crystal	symmetry	case	functional	result
La4MgAl2SiO12	R-3	-	r²SCAN	G-modulus 90 GPa; Young modulus 232 GPa
Sc2Se3Y	P-3m1, #164	-	r²SCAN	logarithmic average phonon frequency ω_log in r2SCAN 9.7 meV; r2SCAN London penetration depth λL in the clean limit 52 nm; coherence length ξ of the defect-free superconductor calculated with the r2SCAN functional 42 nm; superconducting gap variation over the Fermi surface (r2SCAN) 58 %; electron–phonon coupling constant times mean square phonon energy in r2SCAN 185 meV²
CdCu2Se3SiTe	Cm, #8	-	r²SCAN	mass density 5.53 g/cm³; energy above the lowest-energy combination of other phases 21 meV atom⁻¹; atomisation energy per atom 3.32 eV per atom
BeIr2Ru2Si2	Pnma, #62	-	r²SCAN	computed electronic band gap 0.00 eV
FN2Nb2O	Fmmm, #69	-	r²SCAN	compression modulus 167 GPa
LiYBi2	P4/nmm	(112) surface	r²SCAN	surface energy γ 0.61 J m-2
Br2C3Nb4	P-3m1, #164	-	vdW-DF3-opt2	E_f -0.71 eV per atom
AlCa2NaSe4	Pmn2_1, #31	-	r²SCAN	average volume per atom 25.5 Å^3/atom